Computed values

## IrCoSi2 in P21, +3.6% biaxial strain in the (001) plane, other dimensions held
DFT (PBEsol) results
energy relative to the unstrained structure: 48.86 meV/atom
average in-plane normal stress (+ tensile, − compressive): 16.45 GPa

## cubic RhFeCoSi in #216
DFT-LDA results
enthalpy of formation: -0.3 eV/atom